Relaxed structures from a DFT study of B at the coincidence interface of Rh(111) with β-Si3N4(0001)

They can include metastable forms and reference structures, such as a clean host or a free molecule. Learned potentials proposed many of the starting structures, and made any amorphous part.

A periodic cell (BN96Rh125Si72), relaxed in r2SCAN with the first 67 atoms held:
294
Lattice="13.4368 0 0 -6.7184 11.6366 0 0 0 22.7301" pbc="T T T"
Rh 10.272 2.327 1.402
Rh 6.217 4.758 1.366
Rh -0.51 6.887 1.366
Rh 3.595 9.337 1.402
Rh -5.709 11.634 1.366
Rh -0.433 11.614 1.402
Rh -0.466 2.345 1.535
Rh 4.921 2.306 1.535
Rh 8.904 4.659 1.485
Rh 2.261 6.991 1.535
Rh -1.768 9.264 1.485
Rh 6.298 9.356 1.485
Rh 11.728 0.051 1.618
Rh 7.529 2.377 1.618
Rh 0.896 9.215 1.618
Rh 3.647 0.031 1.661
Rh 8.957 0.002 1.681
Rh 2.267 2.318 1.717
Rh -1.8 4.586 1.661
Rh 0.871 4.637 1.717
Rh 3.578 4.687 1.717
Rh -3.114 6.835 1.651
Rh 4.869 7.025 1.661
Rh 7.474 7.039 1.651
Rh -4.362 9.404 1.651
N 11.208 1.064 20.898
N 2.041 1.397 20.892
N 6.912 1.42 20.898
N 4.489 4.951 20.892
N 0.186 5.294 20.892
N 8.804 5.269 20.897
N -2.246 8.872 20.897
N 6.876 9.138 20.897
N 2.033 9.158 20.898
Si 5.164 1.6 20.961
Si -1.199 2.488 20.961
Si 9.484 3.67 20.998
Si -1.53 5.523 21.014
Si 5.545 6.323 21.014
Si 2.751 7.554 20.961
Si 5.152 9.348 20.998
Si -1.201 10.26 20.998
Si -4.018 11.432 21.014
N -2.229 3.908 21.07
N 4.496 7.736 21.07
N -2.269 11.634 21.07
N 2.239 3.881 22.198
N 8.957 0.002 22.286
Si 10.708 0.246 22.33
Si 7.87 1.396 22.33
Si 1.521 2.25 22.301
N -0.155 2.424 22.279
N 4.697 2.535 22.279
Si 4.01 4.075 22.301
Si 1.185 5.318 22.301
N 2.175 6.682 22.279
N -4.48 7.76 22.282
Si 1.574 10 22.33
N 9.006 2.753 22.417
Si 8.342 6.039 22.371
N 6.59 6.101 22.415
N -1.86 6.539 22.415
Si -2.683 8.087 22.371
Si 7.775 9.152 22.371
N 4.597 10.22 22.417
N -0.169 10.305 22.417
N -4.733 10.638 22.415
Rh 6.283 1.534 3.691
Rh 11.619 1.553 3.689
Rh -3.102 8.519 3.749
Rh 2.25 8.556 3.691
Rh 0.882 1.532 3.763
Rh 3.629 1.554 3.822
Rh 8.955 1.567 3.791
Rh -0.47 3.839 3.826
Rh 4.948 3.88 3.764
Rh 7.601 3.892 3.802
Rh 10.298 3.862 3.801
Rh -1.781 6.192 3.791
Rh 0.882 6.226 3.761
Rh 3.559 6.247 3.825
Rh 6.253 6.203 3.792
Rh 8.926 6.185 3.75
Rh -0.453 8.516 3.803
Rh 4.912 8.547 3.795
Rh 7.609 8.572 3.751
Rh -4.473 10.878 3.791
Rh -1.775 10.868 3.8
Rh 0.883 10.853 3.792
Rh 3.596 10.857 3.796
Rh 6.287 10.866 3.804
Rh 2.239 3.877 3.874
Rh 2.221 0.788 5.949
Rh -4.48 7.759 5.884
Rh 4.954 0.786 5.982
Rh 7.62 0.789 5.95
Rh 10.308 0.765 5.952
Rh 12.972 0.78 5.975
Rh 0.873 3.105 6.01
Rh 3.592 3.082 6.01
Rh 6.277 3.088 5.98
Rh 8.964 3.102 5.971
Rh 11.639 3.075 5.987
Rh -0.43 5.44 5.951
Rh 2.252 5.448 6.007
Rh 4.925 5.41 5.952
Rh 7.606 5.43 5.971
Rh 10.292 5.433 5.967
Rh -1.79 7.752 5.971
Rh 0.903 7.77 5.978
Rh 3.564 7.776 5.985
Rh 6.276 7.766 5.964
Rh -5.818 10.092 5.975
Rh -3.133 10.079 5.967
Rh -0.449 10.091 5.969
Rh 2.222 10.082 5.953
Rh 4.921 10.082 5.97
Rh 0.871 0.01 8.131
Rh 3.554 0.028 8.09
Rh 8.959 0 8.134
Rh 6.274 4.627 8.134
Rh -1.753 4.666 8.094
Rh 4.918 6.944 8.091
Rh -3.177 7 8.138
Rh -0.43 6.998 8.132
Rh 7.649 7.009 8.133
Rh -4.475 9.263 8.139
Rh 6.276 0.04 8.153
Rh 2.227 2.324 8.161
Rh 10.333 2.304 8.155
Rh 7.653 2.365 8.186
Rh 3.59 4.645 8.155
Rh 0.901 4.667 8.157
Rh 8.995 4.657 8.156
Rh -1.812 9.34 8.156
Rh 0.841 9.321 8.184
Rh 3.546 9.292 8.153
Rh 6.251 9.275 8.156
Rh 4.94 11.585 8.184
Rh -0.43 2.323 8.268
Rh 4.922 2.342 8.269
Rh 2.228 6.968 8.268
Rh 6.324 6.193 10.184
Rh -1.809 6.259 10.186
Rh -4.515 10.823 10.183
Rh 9.006 1.56 10.346
Rh 10.47 3.844 10.288
Rh 2.242 3.875 10.287
Rh 4.815 8.402 10.288
Rh 3.573 10.809 10.349
Rh 0.861 10.893 10.344
Rh -1.845 11.018 10.286
Rh 11.635 1.407 10.358
Rh 6.403 1.614 10.361
Rh 7.677 3.908 10.414
Rh -0.505 8.569 10.404
Rh 2.118 8.611 10.358
Rh 6.265 10.791 10.4
Rh 0.929 1.475 10.52
Rh 3.547 1.699 10.502
Rh -0.298 3.832 10.502
Rh 4.978 3.939 10.517
Rh 3.471 6.095 10.507
Rh 0.815 6.212 10.515
Rh 8.991 6.175 10.551
Rh 7.569 8.52 10.554
Rh -3.127 8.581 10.555
B 8.957 7.754 11.838
N 2.079 1.366 12.291
Si 9.331 3.601 12.315
N 4.49 4.994 12.287
N 8.594 5.157 12.317
N 0.144 5.269 12.288
Si -1.577 5.53 12.307
Si 5.576 6.355 12.305
N -2.054 8.745 12.322
N 6.886 9.365 12.32
Si 5.172 9.51 12.314
Si -1.07 10.155 12.315
Si -4.003 11.382 12.307
N 11.248 1.203 12.397
N 6.768 1.382 12.398
Si 5.08 1.584 12.359
Si -1.169 2.563 12.358
N 11.087 3.926 12.386
Si 2.803 7.486 12.358
N 4.573 7.826 12.386
N 2.136 9.05 12.396
N -2.228 11.517 12.386
N 8.956 7.755 13.364
N 8.957 -0.001 13.62
N 2.238 3.877 13.6
Si 10.69 0.255 13.683
Si 7.869 1.372 13.684
Si 1.563 2.277 13.682
Si 3.961 4.093 13.681
Si 1.19 5.262 13.681
Si 8.182 6.051 13.704
Si -2.619 7.938 13.707
Si 7.867 9.277 13.706
Si 1.593 10.007 13.683
N -0.168 2.505 13.775
N 4.63 2.481 13.775
N 8.891 2.796 13.773
N -2.04 6.333 13.787
N 6.503 6.353 13.786
N 2.252 6.648 13.775
N -0.151 10.18 13.771
N 4.694 10.294 13.771
N -4.468 10.581 13.787
N 4.489 0.003 15.159
N 11.198 1.047 15.176
N 2.009 1.416 15.158
N 6.929 1.417 15.176
Si 5.191 1.62 15.185
Si -1.194 2.45 15.185
Si 9.445 3.665 15.177
N 11.193 3.866 15.159
N 4.484 4.91 15.156
N 0.221 5.307 15.157
N 8.722 5.292 15.164
Si -1.525 5.466 15.201
Si 5.494 6.344 15.2
Si 2.717 7.564 15.185
N 4.468 7.766 15.158
N -2.229 8.787 15.165
N 2.024 9.171 15.175
N 6.939 9.191 15.165
Si 5.168 9.38 15.177
Si -1.181 10.226 15.176
Si -3.974 11.461 15.201
N 8.957 7.757 16.526
N 8.957 0 16.592
Si 10.703 0.195 16.602
Si 7.915 1.415 16.603
Si 1.53 2.269 16.6
N -0.22 2.443 16.624
N 4.711 2.468 16.624
N 8.937 2.852 16.629
N 2.238 3.879 16.583
Si 3.986 4.07 16.599
Si 1.199 5.297 16.6
Si 8.238 6.147 16.607
N -2.007 6.338 16.634
N 6.491 6.326 16.633
N 2.224 6.726 16.624
Si -2.726 7.94 16.608
Si 7.921 9.185 16.608
Si 1.534 10.027 16.602
N -0.222 10.194 16.628
N 4.718 10.227 16.628
N -4.487 10.609 16.634
N 11.211 1.028 18.047
N 2 1.408 18.043
N 6.94 1.439 18.048
N 4.498 4.908 18.042
N 0.217 5.322 18.043
N 8.723 5.296 18.045
N -2.231 8.787 18.045
N 2.001 9.172 18.047
N 6.941 9.191 18.045
Si 5.187 1.609 18.064
Si -1.202 2.461 18.064
Si 9.45 3.689 18.075
N -2.241 3.882 18.086
Si -1.532 5.492 18.091
Si 5.52 6.339 18.09
Si 2.73 7.568 18.064
N 4.481 7.758 18.085
Si 5.186 9.366 18.075
Si -1.202 10.22 18.075
Si -3.991 11.444 18.091
N -2.243 11.635 18.085
N 8.957 0.001 19.507
Si 10.706 0.184 19.483
Si 7.924 1.424 19.483
Si 1.523 2.269 19.479
N -0.226 2.453 19.494
N 4.707 2.459 19.494
N 8.959 2.847 19.522
N 2.238 3.88 19.488
Si 3.991 4.066 19.48
Si 1.201 5.305 19.48
Si 8.257 6.145 19.494
N 6.509 6.319 19.531
N -2.009 6.359 19.532
N 2.235 6.728 19.494
N -4.48 7.759 19.494
Si -2.732 7.96 19.495
Si 7.909 9.172 19.495
Si 1.523 10.032 19.483
N -0.227 10.217 19.522
N 4.702 10.213 19.522
N -4.503 10.599 19.532

A periodic cell (BN96Rh125Si72), relaxed in r2SCAN with the first 67 atoms held:
294
Lattice="13.4368 0 0 -6.7184 11.6366 0 0 0 22.7301" pbc="T T T"
Rh 10.272 2.327 1.402
Rh 6.217 4.758 1.366
Rh -0.51 6.887 1.366
Rh 3.595 9.337 1.402
Rh -5.709 11.634 1.366
Rh -0.433 11.614 1.402
Rh -0.466 2.345 1.535
Rh 4.921 2.306 1.535
Rh 8.904 4.659 1.485
Rh 2.261 6.991 1.535
Rh -1.768 9.264 1.485
Rh 6.298 9.356 1.485
Rh 11.728 0.051 1.618
Rh 7.529 2.377 1.618
Rh 0.896 9.215 1.618
Rh 3.647 0.031 1.661
Rh 8.957 0.002 1.681
Rh 2.267 2.318 1.717
Rh -1.8 4.586 1.661
Rh 0.871 4.637 1.717
Rh 3.578 4.687 1.717
Rh -3.114 6.835 1.651
Rh 4.869 7.025 1.661
Rh 7.474 7.039 1.651
Rh -4.362 9.404 1.651
N 11.208 1.064 20.898
N 2.041 1.397 20.892
N 6.912 1.42 20.898
N 4.489 4.951 20.892
N 0.186 5.294 20.892
N 8.804 5.269 20.897
N -2.246 8.872 20.897
N 6.876 9.138 20.897
N 2.033 9.158 20.898
Si 5.164 1.6 20.961
Si -1.199 2.488 20.961
Si 9.484 3.67 20.998
Si -1.53 5.523 21.014
Si 5.545 6.323 21.014
Si 2.751 7.554 20.961
Si 5.152 9.348 20.998
Si -1.201 10.26 20.998
Si -4.018 11.432 21.014
N -2.229 3.908 21.07
N 4.496 7.736 21.07
N -2.269 11.634 21.07
N 2.239 3.881 22.198
N 8.957 0.002 22.286
Si 10.708 0.246 22.33
Si 7.87 1.396 22.33
Si 1.521 2.25 22.301
N -0.155 2.424 22.279
N 4.697 2.535 22.279
Si 4.01 4.075 22.301
Si 1.185 5.318 22.301
N 2.175 6.682 22.279
N -4.48 7.76 22.282
Si 1.574 10 22.33
N 9.006 2.753 22.417
Si 8.342 6.039 22.371
N 6.59 6.101 22.415
N -1.86 6.539 22.415
Si -2.683 8.087 22.371
Si 7.775 9.152 22.371
N 4.597 10.22 22.417
N -0.169 10.305 22.417
N -4.733 10.638 22.415
Rh 6.269 1.534 3.684
Rh 11.604 1.558 3.68
Rh 8.915 6.192 3.746
Rh 2.235 8.56 3.691
Rh 7.598 8.578 3.748
Rh 0.87 1.534 3.76
Rh 3.611 1.551 3.824
Rh 8.938 1.567 3.788
Rh -0.48 3.844 3.823
Rh 4.927 3.877 3.767
Rh 7.579 3.897 3.789
Rh 10.284 3.866 3.795
Rh -1.792 6.2 3.791
Rh 0.868 6.231 3.758
Rh 3.542 6.249 3.819
Rh 6.236 6.204 3.783
Rh -3.115 8.523 3.751
Rh -0.464 8.525 3.809
Rh 4.892 8.555 3.781
Rh -4.487 10.879 3.794
Rh -1.789 10.87 3.806
Rh 0.864 10.856 3.789
Rh 3.577 10.861 3.791
Rh 6.271 10.864 3.801
Rh 2.225 3.881 3.87
Rh 7.586 0.795 5.943
Rh 10.274 0.776 5.932
Rh -0.448 5.448 5.949
Rh 6.249 7.75 5.921
Rh 8.934 7.765 5.883
Rh 2.192 10.086 5.941
Rh 2.198 0.794 5.954
Rh 4.92 0.793 5.987
Rh 12.951 0.788 5.954
Rh 0.849 3.108 6.014
Rh 3.568 3.089 6.001
Rh 6.244 3.096 5.966
Rh 8.924 3.133 5.953
Rh 11.615 3.09 5.978
Rh 4.897 5.415 5.95
Rh 7.578 5.435 5.958
Rh 10.271 5.444 5.957
Rh 2.232 5.451 6.003
Rh -1.807 7.758 5.971
Rh 0.881 7.774 5.986
Rh 3.54 7.778 5.973
Rh -3.161 10.085 5.97
Rh -0.486 10.09 5.995
Rh 4.902 10.075 5.969
Rh 7.588 10.095 5.973
Rh 0.822 0.015 8.138
Rh 3.505 0.032 8.102
Rh 8.907 0.008 8.109
Rh 10.253 2.336 8.089
Rh 7.591 2.38 8.15
Rh 6.236 4.636 8.127
Rh -1.785 4.682 8.089
Rh 0.878 4.677 8.148
Rh -3.208 7.013 8.134
Rh -0.458 7.005 8.14
Rh 4.887 6.952 8.089
Rh 7.621 7.014 8.118
Rh 3.51 9.293 8.135
Rh 6.218 9.252 8.13
Rh 4.873 11.602 8.097
Rh 6.226 0.046 8.15
Rh -0.476 2.338 8.221
Rh 2.186 2.322 8.178
Rh 3.556 4.646 8.16
Rh 8.957 4.684 8.167
Rh -4.523 9.276 8.156
Rh -1.863 9.336 8.183
Rh 0.796 9.325 8.207
Rh 4.873 2.346 8.277
Rh 2.2 6.975 8.267
Rh 11.527 1.509 10.249
Rh 6.315 6.214 10.171
Rh -1.85 6.268 10.19
Rh -4.567 10.826 10.207
Rh 8.942 1.576 10.281
Rh 2.202 3.878 10.292
Rh 10.424 3.858 10.285
Rh 4.776 8.414 10.295
Rh 6.15 10.735 10.347
Rh 3.463 10.845 10.263
Rh 0.805 10.909 10.341
Rh -1.898 11.032 10.29
Rh 6.35 1.641 10.356
Rh 7.647 3.922 10.423
Rh 2.087 8.62 10.366
Rh 3.492 1.713 10.546
Rh -0.327 3.859 10.453
Rh 4.953 3.956 10.504
Rh 3.448 6.106 10.508
Rh 0.797 6.226 10.503
Rh 8.961 6.21 10.456
Rh 7.579 8.524 10.495
Rh -3.189 8.572 10.478
Rh -0.558 8.573 10.481
Rh 0.797 1.434 10.733
B 12.598 0.452 11.702
N 2.143 1.362 12.334
Si -1.039 2.651 12.349
Si 9.326 3.688 12.316
N 4.52 5.008 12.279
N 0.172 5.279 12.282
N 8.675 5.275 12.3
Si -1.553 5.533 12.306
Si 5.633 6.358 12.322
N -2.114 8.706 12.276
Si 5.395 9.459 12.331
Si -1.09 10.107 12.321
Si -4.004 11.339 12.338
N 6.795 1.33 12.384
Si 5.097 1.54 12.368
N 11.113 3.902 12.383
Si 2.857 7.506 12.367
N 4.617 7.831 12.377
N 7.033 9.01 12.402
N 2.168 9.059 12.386
N -2.224 11.482 12.389
N 11.576 1.069 12.489
N 9.02 0.001 13.604
N 2.283 3.889 13.597
Si 7.906 1.378 13.666
Si 1.617 2.293 13.719
N 8.931 2.803 13.743
Si 4.007 4.093 13.674
Si 1.224 5.272 13.68
Si 8.275 6.149 13.726
N -4.394 7.714 13.722
Si -2.672 7.903 13.713
Si 1.613 10 13.673
Si 10.745 0.188 13.764
N 4.666 2.47 13.768
N -0.11 2.573 13.815
N -1.987 6.324 13.779
N 6.552 6.321 13.792
N 2.285 6.659 13.771
Si 8.007 9.103 13.771
N -0.133 10.161 13.757
N 4.8 10.263 13.761
N -4.468 10.551 13.806
N 11.24 1.04 15.197
N 2.041 1.41 15.178
N 6.967 1.41 15.162
Si 5.221 1.606 15.183
Si -1.159 2.467 15.204
Si 9.466 3.672 15.18
N -2.218 3.862 15.164
N 4.517 4.902 15.154
N 0.255 5.31 15.156
N 8.748 5.272 15.176
Si -1.494 5.468 15.197
Si 5.542 6.329 15.198
Si 2.756 7.565 15.187
N 4.506 7.753 15.161
N -2.181 8.774 15.162
N 2.058 9.176 15.169
N 6.982 9.156 15.202
Si 5.239 9.354 15.193
Si -1.157 10.204 15.177
Si -3.954 11.438 15.209
N -2.202 11.628 15.157
Si 10.732 0.184 16.623
Si 7.942 1.409 16.6
Si 1.556 2.265 16.614
N -0.195 2.441 16.642
N 4.738 2.462 16.618
N 8.968 2.838 16.627
N 2.263 3.875 16.586
Si 4.012 4.065 16.594
Si 1.223 5.296 16.6
Si 8.273 6.137 16.614
N -1.981 6.334 16.631
N 6.519 6.313 16.642
N 2.248 6.726 16.624
N -4.449 7.747 16.622
Si -2.702 7.941 16.606
Si 7.948 9.164 16.638
Si 1.557 10.024 16.601
N -0.194 10.198 16.63
N 4.744 10.219 16.629
N 2.268 11.631 16.59
N -4.464 10.599 16.65
N 6.958 1.435 18.043
N 4.513 4.905 18.041
N 0.234 5.319 18.041
N -2.204 8.785 18.049
N 2.018 9.17 18.049
N 11.229 1.024 18.059
N 2.019 1.405 18.055
Si 5.204 1.606 18.062
Si -1.187 2.46 18.073
Si 9.465 3.682 18.078
N -2.226 3.878 18.09
N 8.738 5.282 18.058
Si -1.518 5.49 18.087
Si 5.539 6.334 18.087
Si 2.748 7.566 18.066
N 4.497 7.753 18.09
N 6.953 9.19 18.065
Si 5.203 9.361 18.082
Si -1.183 10.218 18.074
Si -3.972 11.439 18.098
N -2.224 11.633 18.089
N 8.964 -0.001 19.508
Si 10.711 0.18 19.488
Si 7.931 1.422 19.484
Si 1.532 2.27 19.483
N -0.217 2.453 19.502
N 4.717 2.458 19.491
N 8.97 2.84 19.526
N 2.246 3.88 19.492
Si 4 4.065 19.476
Si 1.208 5.304 19.48
Si 8.265 6.144 19.495
N 6.516 6.316 19.537
N -2 6.356 19.53
N 2.242 6.727 19.495
N -4.47 7.757 19.518
Si -2.723 7.958 19.491
Si 7.92 9.168 19.505
Si 1.529 10.03 19.482
N -0.217 10.218 19.527
N 4.704 10.21 19.524
N -4.492 10.596 19.539

A periodic cell (BN96Rh125Si72), relaxed in r2SCAN with the first 67 atoms held:
294
Lattice="13.4368 0 0 -6.7184 11.6366 0 0 0 22.7301" pbc="T T T"
Rh 10.272 2.327 1.402
Rh 6.217 4.758 1.366
Rh -0.51 6.887 1.366
Rh 3.595 9.337 1.402
Rh -5.709 11.634 1.366
Rh -0.433 11.614 1.402
Rh -0.466 2.345 1.535
Rh 4.921 2.306 1.535
Rh 8.904 4.659 1.485
Rh 2.261 6.991 1.535
Rh -1.768 9.264 1.485
Rh 6.298 9.356 1.485
Rh 11.728 0.051 1.618
Rh 7.529 2.377 1.618
Rh 0.896 9.215 1.618
Rh 3.647 0.031 1.661
Rh 8.957 0.002 1.681
Rh 2.267 2.318 1.717
Rh -1.8 4.586 1.661
Rh 0.871 4.637 1.717
Rh 3.578 4.687 1.717
Rh -3.114 6.835 1.651
Rh 4.869 7.025 1.661
Rh 7.474 7.039 1.651
Rh -4.362 9.404 1.651
N 11.208 1.064 20.898
N 2.041 1.397 20.892
N 6.912 1.42 20.898
N 4.489 4.951 20.892
N 0.186 5.294 20.892
N 8.804 5.269 20.897
N -2.246 8.872 20.897
N 6.876 9.138 20.897
N 2.033 9.158 20.898
Si 5.164 1.6 20.961
Si -1.199 2.488 20.961
Si 9.484 3.67 20.998
Si -1.53 5.523 21.014
Si 5.545 6.323 21.014
Si 2.751 7.554 20.961
Si 5.152 9.348 20.998
Si -1.201 10.26 20.998
Si -4.018 11.432 21.014
N -2.229 3.908 21.07
N 4.496 7.736 21.07
N -2.269 11.634 21.07
N 2.239 3.881 22.198
N 8.957 0.002 22.286
Si 10.708 0.246 22.33
Si 7.87 1.396 22.33
Si 1.521 2.25 22.301
N -0.155 2.424 22.279
N 4.697 2.535 22.279
Si 4.01 4.075 22.301
Si 1.185 5.318 22.301
N 2.175 6.682 22.279
N -4.48 7.76 22.282
Si 1.574 10 22.33
N 9.006 2.753 22.417
Si 8.342 6.039 22.371
N 6.59 6.101 22.415
N -1.86 6.539 22.415
Si -2.683 8.087 22.371
Si 7.775 9.152 22.371
N 4.597 10.22 22.417
N -0.169 10.305 22.417
N -4.733 10.638 22.415
Rh 6.287 1.53 3.688
Rh 11.617 1.55 3.689
Rh 8.925 6.187 3.748
Rh -3.104 8.519 3.746
Rh 2.249 8.559 3.691
Rh 7.608 8.574 3.75
Rh 0.88 1.53 3.76
Rh 3.63 1.548 3.815
Rh 8.955 1.562 3.795
Rh -0.474 3.837 3.822
Rh 4.951 3.881 3.758
Rh 7.604 3.888 3.801
Rh 10.296 3.857 3.8
Rh -1.782 6.192 3.79
Rh 0.879 6.228 3.757
Rh 6.251 6.206 3.791
Rh 3.559 6.253 3.815
Rh -0.453 8.519 3.801
Rh 4.909 8.553 3.795
Rh -4.475 10.88 3.795
Rh -1.77 10.864 3.799
Rh 0.884 10.853 3.795
Rh 3.594 10.859 3.8
Rh 6.282 10.866 3.806
Rh 2.235 3.878 3.864
Rh 2.228 0.791 5.949
Rh 4.933 5.418 5.936
Rh -4.48 7.761 5.881
Rh 4.948 0.782 5.978
Rh 7.623 0.786 5.955
Rh 10.309 0.763 5.954
Rh 12.973 0.782 5.978
Rh 0.873 3.115 6.006
Rh 3.59 3.09 5.976
Rh 6.28 3.092 5.972
Rh 8.968 3.114 5.984
Rh 11.639 3.076 5.983
Rh -0.437 5.439 5.951
Rh 7.611 5.432 5.953
Rh 10.293 5.434 5.961
Rh 2.225 5.453 5.972
Rh -1.789 7.75 5.963
Rh 0.9 7.772 5.976
Rh 3.562 7.774 5.984
Rh 6.279 7.771 5.955
Rh -5.82 10.094 5.968
Rh -3.132 10.073 5.957
Rh -0.459 10.08 5.984
Rh 2.222 10.081 5.953
Rh 4.931 10.075 5.988
Rh 0.869 -0.001 8.135
Rh 2.178 2.299 8.147
Rh 10.337 2.301 8.148
Rh 6.296 4.647 8.125
Rh -1.759 4.664 8.099
Rh 3.583 4.767 8.085
Rh -3.182 7.003 8.13
Rh -0.44 6.998 8.136
Rh 4.939 6.966 8.097
Rh 7.647 7.004 8.135
Rh -4.482 9.265 8.138
Rh -3.169 11.634 8.089
Rh 2.244 11.63 8.13
Rh 6.282 0.016 8.156
Rh 5.009 2.297 8.184
Rh 7.666 2.369 8.192
Rh 0.888 4.677 8.168
Rh 8.996 4.671 8.177
Rh -1.824 9.321 8.178
Rh 0.84 9.309 8.187
Rh 3.546 9.289 8.152
Rh 6.268 9.274 8.18
Rh 4.94 11.581 8.185
Rh -0.437 2.316 8.264
Rh 2.217 6.979 8.266
B 3.637 3.214 9.367
Rh 6.336 6.193 10.193
Rh -1.839 6.268 10.186
Rh -4.516 10.812 10.188
Rh 9.009 1.54 10.318
Rh 10.449 3.842 10.296
Rh 4.815 8.401 10.299
Rh 3.561 10.799 10.328
Rh 0.874 10.879 10.322
Rh -1.836 11.004 10.294
Rh 11.621 1.397 10.361
Rh 6.431 1.588 10.378
Rh 7.696 3.89 10.444
Rh -0.522 8.573 10.447
Rh 2.111 8.593 10.363
Rh 6.253 10.779 10.435
Rh -0.354 3.808 10.46
Rh 2.148 3.924 10.5
Rh 3.45 6.12 10.539
Rh 0.785 6.203 10.494
Rh 8.985 6.206 10.469
Rh 7.596 8.499 10.484
Rh -3.159 8.555 10.478
Rh 0.868 1.448 10.566
Rh 3.513 1.611 10.591
Rh 5.054 3.946 10.655
N 2.059 1.339 12.299
Si 9.316 3.699 12.338
N 4.499 5.027 12.326
N 0.149 5.292 12.287
N 8.654 5.286 12.302
Si -1.573 5.554 12.316
Si 5.612 6.37 12.33
N -2.173 8.722 12.296
N 6.982 9.255 12.307
Si 5.277 9.498 12.33
Si -1.136 10.098 12.331
Si -4.028 11.338 12.337
N 11.234 1.208 12.392
N 6.772 1.37 12.406
Si 5.089 1.58 12.384
Si -1.184 2.569 12.364
N 11.088 3.943 12.38
Si 2.843 7.511 12.38
N 4.608 7.843 12.391
N 2.15 9.063 12.39
N -2.244 11.507 12.389
N 8.96 0 13.621
N 2.24 3.88 13.576
Si 10.701 0.244 13.681
Si 7.881 1.386 13.686
Si 1.558 2.276 13.688
Si 3.968 4.096 13.702
Si 1.194 5.28 13.68
Si 8.242 6.168 13.725
N -4.47 7.754 13.681
Si -2.733 7.923 13.72
Si 7.947 9.165 13.731
Si 1.581 10.009 13.678
N -0.172 2.51 13.773
N 4.63 2.479 13.792
N 8.881 2.83 13.76
N -2.031 6.345 13.786
N 6.525 6.356 13.798
N 2.267 6.658 13.777
N -0.17 10.153 13.756
N 4.741 10.298 13.758
N -4.477 10.564 13.806
N 4.493 -0.001 15.163
N 11.199 1.046 15.172
N 2.01 1.417 15.159
N 6.937 1.42 15.176
Si 5.196 1.613 15.198
Si -1.199 2.456 15.188
Si 9.438 3.685 15.183
N 11.194 3.87 15.159
N 4.488 4.915 15.168
N 0.227 5.311 15.154
N 8.728 5.295 15.173
Si -1.526 5.477 15.197
Si 5.512 6.349 15.204
Si 2.728 7.573 15.192
N 4.476 7.771 15.161
N -2.225 8.785 15.168
N 2.024 9.177 15.171
N 6.944 9.187 15.175
Si 5.196 9.384 15.18
Si -1.188 10.206 15.18
Si -3.975 11.452 15.207
N 8.96 0.002 16.595
Si 10.706 0.195 16.601
Si 7.921 1.417 16.605
Si 1.531 2.269 16.601
N -0.219 2.444 16.624
N 4.715 2.468 16.632
N 8.944 2.85 16.631
N 2.241 3.88 16.58
Si 3.991 4.071 16.606
Si 1.202 5.3 16.598
Si 8.251 6.149 16.614
N -2.002 6.342 16.635
N 6.497 6.325 16.642
N 2.227 6.729 16.626
N -4.476 7.759 16.611
Si -2.727 7.948 16.611
Si 7.921 9.177 16.616
Si 1.535 10.03 16.601
N -0.218 10.199 16.628
N 4.718 10.229 16.628
N -4.488 10.609 16.643
N 11.213 1.028 18.048
N 2.002 1.41 18.045
N 6.943 1.44 18.05
N 4.498 4.91 18.048
N 0.22 5.321 18.042
N 2.003 9.173 18.048
N 4.479 -0.001 18.091
Si 5.19 1.608 18.069
Si -1.201 2.462 18.064
Si 9.452 3.688 18.077
N -2.239 3.882 18.089
N 8.725 5.29 18.055
Si -1.532 5.494 18.088
Si 5.524 6.341 18.091
Si 2.732 7.57 18.066
N 4.481 7.759 18.09
N -2.221 8.79 18.052
N 6.937 9.197 18.055
Si 5.186 9.368 18.076
Si -1.198 10.221 18.076
Si -3.989 11.443 18.092
N 8.958 0.002 19.51
Si 10.707 0.184 19.482
Si 7.926 1.424 19.483
Si 1.524 2.27 19.479
N -0.225 2.453 19.495
N 4.707 2.46 19.497
N 8.963 2.844 19.526
N 2.239 3.881 19.491
Si 3.992 4.066 19.48
Si 1.201 5.306 19.478
Si 8.259 6.147 19.495
N 6.51 6.32 19.536
N -2.007 6.359 19.533
N 2.235 6.729 19.495
N -4.479 7.76 19.516
Si -2.732 7.96 19.494
Si 7.91 9.171 19.496
Si 1.524 10.033 19.482
N -0.224 10.22 19.525
N 4.699 10.213 19.525
N -4.502 10.6 19.536
